At the DD-r2SCAN level, the (P(Si)–P(Si)) defect complex in alpha-quartz silica (M_tot = 1 μ_B at q = +1, M_tot = 0 μ_B at q = 0) (remark: one charge is never the lowest (negative U); one vibration describes it poorly; such values missed their lab check) shows a dimensionless Huang–Rhys coupling constant S for the defect relaxing in charge state +1 from its charge 0 geometry of 60, an accepting-mode phonon energy ħΩ for charge state +1, along the +1/0 configuration coordinate of 33 meV, a dimensionless Huang–Rhys coupling constant S for the defect relaxing in charge state 0 from its charge +1 geometry of 91, an accepting-mode phonon energy ħΩ for charge state 0, along the +1/0 configuration coordinate of 27 meV, an emission linewidth at 0 K for electron capture by the +1 charge state of 0.79 eV and a free-to-bound emission linewidth at 0 K (hole capture in charge state 0) of 0.63 eV. According to DD-PBE0 on HSE06 geometries, the (Va(O)–Ca(Ga)) defect complex in monoclinic gallium oxide (charge +2, spin 1/2, on the Ga site with 4 O at a mean 1.84 Å and the O site with 3 Ga at a mean 1.91 Å, about C1 symmetry, nucleus: Ga with 4 O at 1.82 to 1.85 Å, 3.33 Å from the atom with the most spin) (remark: the isotropic part lacks core polarization) has a ⁶⁹Ga isotropic hyperfine coupling of -13.2 MHz and an axial hyperfine coupling constant b of ⁶⁹Ga (with A∥ = a + 2b) of 0.46 MHz. According to r2SCAN+rVV10 with PBEsol's Born charges and ε∞, a (111) superlattice of rock-salt MgO and CaO (3 and 1 cation planes in turn, stress-free, space group R-3m, pseudocubic axes a ≤ b ≤ c, single domain at 0 K and fixed strain) (remark: not checked against measurements; r2SCAN+rVV10 misses the rise in permittivity seen in real (Be,Mg)O films) has a mean static dielectric constant ε0 of 11.3, a total (electronic + ionic) out-of-plane dielectric constant of 11.3, a zero-frequency relative permittivity along a of 11.3, a static permittivity εb of 11.3 and a static permittivity parallel to the c axis of 11.3. At the rev-vdW-DF2 level, Al(N(CH₃)₂)F* → AlF* + N(CH₃)₂* on the Al-terminated NiAl(100) surface shows an Al-N separation at the saddle point for the dissociating bond of 3.00 Å, an imaginary frequency of the transition state (magnitude, rigid slab) of 135 1/cm, a net atomic Bader charges summed over the adsorbate in the transition state of -1.12 e and a zero-point energy correction to the forward activation energy of -0.06 eV.